Computed values

amorphous In2O3, O atom (bonded to 4 In at 2.12 to 2.23 Å) (the lower in coupling of 2 such), undefected host, quenched structure no. 7 by r2SCAN (remark: such values missed their lab check; a learned potential made the glass) -> ¹⁷O quadrupole coupling C_Q (eQV_zz/h) -1.83 MHz, EFG asymmetry parameter η 0.40
a-InGaZnO4 (cooling rate 270 K/ps), O atom (bonded to 2 In and 2 Zn; 3.59 Å from the defect) at an O vacancy with one H 3.0 Å away (charge -1; as H on metal; the missing O was bonded to 1 In, 1 Ga and 1 Zn; the metals nearest to the vacant site are Zn at 1.6 Å, In at 2.0 Å, Ga at 2.5 Å, Zn at 3.1 Å and Zn at 3.5 Å) by r2SCAN (remark: such values missed their lab check; a learned potential made the glass; it may ionize in a larger cell; metals trap two of the electrons, and in HSE06 such forms are almost never as stable as charge +1; includes a lasting rearrangement of the glass) -> ¹⁷O quadrupole coupling C_Q (eQV_zz/h) 1.42 MHz, EFG asymmetry parameter η 0.55
amorphous mixed oxide of indium, gallium and zinc in the atomic proportions 2:3:1, O atom (bonded to 2 Ga and 1 Zn at 1.84 to 2.01 Å), undefected host, quenched structure no. 3 by r2SCAN (remark: such values missed their lab check; a learned potential made the glass) -> ¹⁷O quadrupole coupling C_Q (eQV_zz/h) 4.70 MHz, EFG asymmetry parameter η 0.54
amorphous mixed oxide of indium, gallium and zinc in the atomic proportions 1:1:4, O atom (bonded to 1 Ga and 2 Zn; 3.15 Å from the defect) at an O vacancy holding one H (charge -1; as H on metal; the missing O was bonded to 1 In and 2 Zn; nearest metals Zn at 1.6 Å, Zn at 1.8 Å, In at 1.8 Å, In at 2.8 Å and Zn at 2.8 Å) by HSE06 on r2SCAN geometries (remark: such values missed their lab check; a learned potential made the glass; metals trap two of the electrons, and in HSE06 such forms are almost never as stable as charge +1) -> ¹⁷O quadrupole coupling C_Q (eQV_zz/h) 4.24 MHz
amorphous ternary oxide containing gallium and zinc in a mole ratio of 2 to 1, O atom (bonded to 2 Ga and 1 Zn at 1.81 to 2.04 Å), undefected host, quenched structure no. 8 by HSE06 on r2SCAN geometries (remark: such values missed their lab check; a learned potential made the glass) -> ¹⁷O quadrupole coupling C_Q (eQV_zz/h) 5.34 MHz
amorphous mixed oxide of indium, gallium and zinc in the atomic proportions 5:1:6, O atom (neighbours In at 2.06 Å (which has 6 O), In at 2.08 Å (5 O), In at 2.14 Å (6 O); 3.62 Å from the defect) at an O vacancy (charge 0; the missing O was bonded to 4 Zn; nearest metals Zn at 1.5 Å, Zn at 1.6 Å, Zn at 1.7 Å, Zn at 2.9 Å and Zn at 3.2 Å) by r2SCAN (remark: such values missed their lab check; a learned potential made the glass) -> ¹⁷O quadrupole coupling C_Q (eQV_zz/h) 4.16 MHz, EFG asymmetry parameter η 0.47
amorphous In-Zn oxide (In:Zn = 1:1), O atom (bonded to 1 In and 3 Zn at 1.92 to 2.22 Å), defect-free, quenched sample 7 by r2SCAN (remark: such values missed their lab check; a learned potential made the glass) -> ¹⁷O quadrupole coupling C_Q (eQV_zz/h) -3.48 MHz, EFG asymmetry parameter η 0.35
amorphous ternary oxide containing gallium and zinc in a mole ratio of 1 to 1, O atom (bonded to 2 Ga and 2 Zn; 3.14 Å from the defect) at interstitial H (charge -1; as H on metal; nearest metals Zn at 1.7 Å, Zn at 1.7 Å, Ga at 2.6 Å, Ga at 3.0 Å and Zn at 3.4 Å) by HSE06 on r2SCAN geometries (remark: such values missed their lab check; a learned potential made the glass; the structure isn't a minimum in HSE06; usually not the lowest form at this charge) -> ¹⁷O quadrupole coupling C_Q (eQV_zz/h) -3.69 MHz
amorphous mixed oxide of indium, gallium and zinc in the atomic proportions 3:2:1, O atom (bonded to 2 In and 1 Ga; 2.88 Å from the defect) at an O vacancy holding one H (charge -1; as H on metal; the missing O was bonded to 1 In, 1 Ga and 1 Zn; nearest metals Zn at 1.9 Å, Ga at 1.9 Å, In at 2.2 Å, Ga at 3.2 Å and In at 3.7 Å) by r2SCAN (remark: such values missed their lab check; a learned potential made the glass; metals trap two of the electrons, and in HSE06 such forms are almost never as stable as charge +1) -> ¹⁷O quadrupole coupling C_Q (eQV_zz/h) 5.54 MHz, EFG asymmetry parameter η 0.51
amorphous ternary oxide containing indium and gallium in a mole ratio of 1 to 1, O atom (bonded to 2 In and 2 Ga; 3.23 Å from the defect) at interstitial H (charge -1; as H on metal; nearest metals Ga at 1.8 Å, In at 2.1 Å, In at 2.3 Å, In at 3.0 Å and Ga at 3.3 Å) by r2SCAN (remark: such values missed their lab check; a learned potential made the glass; usually not the lowest form at this charge) -> ¹⁷O quadrupole coupling C_Q (eQV_zz/h) 2.45 MHz, EFG asymmetry parameter η 0.44
amorphous mixed oxide of indium, gallium and zinc in the atomic proportions 1:3:6, O atom (bonded to 1 Ga and 3 Zn at 1.92 to 2.03 Å), undefected host, quenched structure no. 8 by HSE06 on r2SCAN geometries (remark: such values missed their lab check; a learned potential made the glass) -> ¹⁷O quadrupole coupling C_Q (eQV_zz/h) 2.09 MHz
amorphous ternary oxide containing indium and gallium in a mole ratio of 1 to 5, O atom (bonded to 1 In and 2 Ga; 2.95 Å from the defect) at an O vacancy (charge 0; the missing O was bonded to 1 In and 2 Ga; nearest metals In at 1.4 Å, Ga at 1.5 Å, Ga at 2.5 Å, In at 3.4 Å and Ga at 3.6 Å) by r2SCAN (remark: such values missed their lab check; a learned potential made the glass) -> ¹⁷O quadrupole coupling C_Q (eQV_zz/h) 5.38 MHz, EFG asymmetry parameter η 0.50
amorphous mixed oxide of indium, gallium and zinc in the atomic proportions 2:1:3, O atom (bonded to 2 In and 1 Ga; 3.23 Å from the defect) at interstitial H (charge -1; as H on metal; nearest metals In at 1.8 Å, Ga at 1.9 Å, Zn at 2.5 Å, Zn at 3.2 Å and In at 3.3 Å) by HSE06 on r2SCAN geometries (remark: such values missed their lab check; a learned potential made the glass; usually not the lowest form at this charge; includes a lasting rearrangement of the glass) -> ¹⁷O quadrupole coupling C_Q (eQV_zz/h) 3.46 MHz
amorphous In-Zn oxide (In:Zn = 1:3), O atom (bonded to 1 In and 3 Zn; to 1 In and 2 Zn without the defect; 3.93 Å from the defect) at interstitial H (charge +1; as a hydroxyl; nearest metals Zn at 2.2 Å, Zn at 2.3 Å, Zn at 2.5 Å, Zn at 2.7 Å and Zn at 2.7 Å) by HSE06 on r2SCAN geometries (remark: such values missed their lab check; a learned potential made the glass) -> ¹⁷O quadrupole coupling C_Q (eQV_zz/h) 3.72 MHz
amorphous mixed oxide of indium, gallium and zinc in the atomic proportions 3:1:1, O atom (bonded to 4 In; 3.31 Å from the defect) at an O vacancy holding one H (charge +1; as H on metal; the missing O was bonded to 4 In; nearest metals In at 2.1 Å, In at 2.2 Å, In at 2.6 Å, In at 2.6 Å and In at 3.7 Å) by LAK on r2SCAN geometries (remark: such values missed their lab check; a learned potential made the glass) -> ¹⁷O quadrupole coupling C_Q (eQV_zz/h) -4.32 MHz
amorphous ternary oxide containing indium and zinc in a mole ratio of 5 to 1, O atom (bonded to 3 In and 1 Zn; 2.88 Å from the defect) at interstitial H (charge -1; as H on metal; nearest metals Zn at 1.7 Å, In at 2.0 Å, Zn at 2.5 Å, Zn at 3.2 Å and In at 3.3 Å) by LAK on r2SCAN geometries (remark: such values missed their lab check; a learned potential made the glass; usually not the lowest form at this charge) -> ¹⁷O quadrupole coupling C_Q (eQV_zz/h) 2.08 MHz